{"formula": "hydrogen-passivated silicon (110) surface outside the reaction site", "case": "reaction NH3(g) → NH2* + H* (dissociative adsorption) at two top atoms that face each other across a trough (bare Si and bare Si), A = 1.25 nm² per surface cell", "xc": "r2SCAN+rVV10", "N-Si distance at the transition state (a bond that the reaction forms) [Å]": 1.85, "H-Si distance at the transition state (a bond that the reaction forms) [Å]": 1.87, "N-H distance at the transition state (a bond that the reaction breaks) [Å]": 1.34, "lower bound on the transition state's imaginary frequency [cm-1]": 1203}
{"formula": "(0001)-oriented β-Si3N4 with a mixed surface termination of F (6.0 per nm²) and NH (6.0 per nm²)", "case": "ligand transfer F* + Si(CH3)3(NMe2) → NMe2* + SiF(CH3)3, which hands NMe2 to a top Si atom (originally bonded to 3 N and 1 F), surface area of 1.50 nm² per cell", "xc": "r2SCAN+rVV10", "N-Si distance at the transition state (a bond that the reaction forms) [Å]": 1.92, "Si-F distance at the transition state (a bond that the reaction forms) [Å]": 1.82, "Si-N distance at the transition state (a bond that the reaction breaks) [Å]": 2.04, "F-Si distance at the transition state (a bond that the reaction breaks) [Å]": 2.28, "lower bound on the transition state's imaginary frequency [cm-1]": 144}